linear response in r²SCAN gives NbTi2C2 (C2/c, no. 15) an electron-phonon coupling λ of 0.40. r2SCAN gives Tc2VTi (Fm-3m, no. 225) a magnetic moment of 0.00 μB/atom. r²SCAN+rVV10 gives BiLa3Se3 (Pm-3m, no. 221) a magnetic moment of 0.00 μB/atom. r²SCAN+U predicts that Hg3MoO6 (R-3) has a calculated least direct gap of 1.78 eV. r2SCAN gives KTP-type TlTiO5As a magnetic moment of 0.00 μB/atom. DD-r²SCANH gives VLiO3 (R3c, no. 161) an excess of the least direct gap over the band gap by DD-r2SCANH of 0.30 eV. r2SCAN gives W8N (Fmm2, no. 42) a shear modulus of 164 GPa and a Young's modulus of 422 GPa. r2SCAN gives Rh4Al2O9 (P-3c1, no. 165) (temperature: 300) a lattice thermal conductivity along c at 300 K by the Boltzmann equation in r2SCAN of 28.33 W/(m K). r²SCAN+U predicts that Ti2O3 (Pbcn, no. 60) has a birefringence at 589 nm of 0.153. r2SCAN gives Ti4Pd3CaO12 (Im-3, no. 204) a magnetic moment of 0.00 μB/atom. PBEsol gives Nb6Ti2B (Cmcm, no. 63) a magnetic moment of 0.00 μB/atom. r²SCAN+rVV10 gives Mo2RuTe4 (P-1, no. 2) a volume of 25.2 Å³/atom. the RPA on formation and cohesion (on r²SCAN's orbitals) predicts that Ag2Pd2Lu (Cmmm, no. 65) has a formation energy by the RPA of -0.60 eV per atom and a cohesive energy by the RPA of 3.94 eV per atom. r²SCAN+rVV10 predicts that LaO3 (Cmcm, no. 63) has a volume of 13.2 Å³/atom. r2SCAN predicts that the (1 0 0) surface plane of Al3Ir2 (P-4c2, no. 116) has a surface energy of 1.83 J/m2. G0W0@r²SCAN predicts that Zr4O5N (P-42m, no. 111) has a narrowing of the bands at the Fermi level by G0W0 from r2SCAN of -3 %, an occupied bandwidth by G0W0 from r2SCAN of 8.80 eV and a quasiparticle weight Z at the Fermi level by G0W0 from r2SCAN of 0.66. r2SCAN predicts that Fe8Co7Ni (R3m) has a density of 8.38 g/cm³, an energy above competing phases of 48 meV/atom, a cohesive energy of 4.85 eV/atom and a states at Fermi level of 0.28 per eV per atom. r2SCAN gives MoBe3N4 (P-43m, no. 215) a volume of 8.8 Å³/atom. r²SCAN+rVV10 gives CoZn2S3 (I-4m2, no. 119) (temperature: 300) a share of the heat-carrying phonons' scattering that is by four-phonon collisions at 300 K by the Boltzmann equation in r2SCAN of 20.4 % and a free path beyond which half of the heat is carried at 300 K by the Boltzmann equation in r2SCAN of 370.1 nm. PBEsol, with HSE06's band energies gives PdO2 (P-3m1, no. 164) (carriers: holes) a hole mobility from full matrix elements, along the best axis of 45 cm²/(V s), a hole mobility in the basal plane, where the crystal is tetragonal, trigonal or hexagonal of 45 cm²/(V s), a hole mobility along c, where the crystal is tetragonal, trigonal or hexagonal of 17 cm²/(V s), a weighted hole mobility of 1100 cm²/(V s), a momentum relaxation time of holes of 48 fs and a size of the Seebeck coefficient with 10¹⁸ holes per cm³, by that model of 700 μV/K. an independent-particle absorption spectrum (r²SCAN+rVV10, shifted to HSE06's gap) predicts that Sn3Ga8Te17 (Pm, no. 6) (remark: by direct transitions alone, 0.38 eV above the indirect gap) has a photon energy at which absorption reaches 1 per μm of 1.03 eV. r2SCAN predicts that Ag6Ge4Si6P12S (I-43m, no. 217) has a volume of 19.7 Å³/atom. r²SCAN+U gives O'3-NiNaO2 (C2/m, no. 12) a formation energy of -1.36 eV/atom. r²SCAN+rVV10 gives LiSb2 (Fm-3m, no. 225) a magnetic moment of 0.00 μB/atom.